{"formula": "Si", "case": "interstitial Hf atom, charge 0, spin 1, about C3v symmetry, nucleus: Si with 4 Si at 2.33 to 2.35 Å, 4.54 Å from the atom with the most spin, mean of 6 alike", "xc": "PBEsol on HSE06 geometries", "remark": "the ground state is unsure; sensitive to the k-mesh; the isotropic part lacks core polarization", "Si-29 contact hyperfine constant [MHz]": -11.9, "axial component b of the ²⁹Si hyperfine tensor (A∥ = a + 2b) [MHz]": -0.11}
{"formula": "bare W(100)", "case": "one impact of a neutral 8 eV He atom, incident along the normal, on a line that passes 0.70 Å from W at the top and 1.64 Å from W 1.5 Å below the top, slab at 0 K, depths below the host's highest atom, negative above it", "xc": "r2SCAN molecular dynamics", "remark": "one trajectory, not a mean", "total kinetic energy of the slab atoms after 88.6 fs [eV]": 0.14}
{"formula": "dual cation-doped m-ZrO2 (P21/c) with Al on 12.5% and Ge on 6.25% of cation sites and charge-compensating vacancies on 3.12% of O sites", "case": "zero stress, one Zr26Al4Ge2O62 special quasirandom structure (SQS)", "xc": "PBEsol", "remark": "not checked against measurements; the polar phase is strongly distorted", "relative energy (polar Pca2_1 phase = 0) [meV per formula unit]": -85.4}
{"formula": "lone Au atom on free-standing trigonal-prismatic (1H) monolayer MoS2 with two O replacing the stacked S pair of one column", "xc": "RPBE on r2SCAN+rVV10 geometries", "remark": "not checked against measurements", "activation energy for penetration of the sheet from the site where it lands [eV]": 6.23}
{"formula": "ZrTi2O", "sg": "Cmmm", "case": "r2SCAN structure, axes c < a < b", "xc": "HSE06", "ballistic-limit conductance per cross-sectional area, current crossing the (111) plane [×10¹⁵ S/m²]": 0.449}
{"formula": "monoclinic HfO2", "sg": "P2_1/c", "case": "interstitial Ti atom, overall spin moment 0 μB when the defect charge is +4, 1 μB when it is +3", "xc": "HSE06", "generalised configuration coordinate offset ΔQ between the +4 and +3 charge states [amu^½ Å]": 3.67, "maximum ionic displacement between the +4 and +3 charge states [angstrom]": 0.29}
{"formula": "the gas-phase reaction SiH3Cl + HF → SiH3F + HCl", "xc": "transition-state theory on CCSD(T)//PBE0-D3(BJ)", "remark": "not checked against measurements; the barrier from the reactants' complex may be much higher", "common logarithm of the pseudo-unimolecular rate constant in s⁻¹ at 200 °C with the co-reactant at 100 Pa": -9.2, "common logarithm of the pseudo-unimolecular rate constant in s⁻¹ at 300 °C with the co-reactant at 100 Pa": -6.9, "common logarithm of the pseudo-unimolecular rate constant in s⁻¹ at 400 °C with the co-reactant at 100 Pa": -5.3}
{"formula": "first intermediate in the aqueous cleavage of the Ge-Ge bond of GeHF2-GeH3 (a cluster model of germanium) by HF", "case": "3 further explicit waters, etchant at 1 mol/L, associative path; at this point: adduct", "xc": "ωB97M-V/SMD//B3LYP-D4", "Ge-Ge Wiberg bond order (bond to the leaving group)": 0.94, "intrinsic atomic orbital (IAO) charge on the Ge center [e]": 1.15, "IAO-derived partial atomic charge on the Ge being displaced [e]": 0.26}
{"formula": "electron-induced dipolar dissociation of gaseous MoO2H into O⁻ and Mo(O)H⁺", "xc": "CCSD(T)//ωB97X-D3(BJ)", "remark": "not checked against measurements; some of this molecule's thresholds have a large triples correction", "Eth (thermochemical, 0 K) [eV]": 13.01}
{"formula": "α-Al2O3", "sg": "R-3c", "case": "interstitial C, charge +2", "xc": "r2SCAN", "remark": "such values missed their lab check; metastable, as the same atoms form a lower defect", "initial-state O 1s core-level shift ΔEB with respect to the perfect crystal for the atom at 3.0 Å from the defect centre [eV]": 0.82, "initial-state O 1s core-level shift ΔEB with respect to the perfect crystal for the atom at 3.5 Å from the defect centre [eV]": 1.02, "initial-state O 1s core-level shift ΔEB with respect to the perfect crystal for the atom at 3.8 Å from the defect centre [eV]": 1.13, "initial-state O 1s core-level shift ΔEB with respect to the perfect crystal for the atom at 3.9 Å from the defect centre [eV]": 1.11, "initial-state O 1s core-level shift ΔEB with respect to the perfect crystal for the atom at 4.1 Å from the defect centre [eV]": 1.02}
{"formula": "two-atom system of uncharged Ar and Se in free space", "case": "lowest electronic state found, head-on collision, vs. center-of-mass energy", "xc": "scalar-relativistic r2SCAN", "remark": "not checked against measurements", "minimum interatomic separation R_min in a collision at 1000 eV [angstrom]": 0.527, "minimum interatomic separation R_min in a collision at 3000 eV [angstrom]": 0.3534}
{"formula": "electron-induced dipolar dissociation of gaseous SiH2Cl2 into H⁻ and SiHCl2⁺", "xc": "B2GP-PLYP-D3(BJ)//ωB97X-D3(BJ)", "remark": "not checked against measurements", "Eth (thermochemical, 0 K) [eV]": 11.05}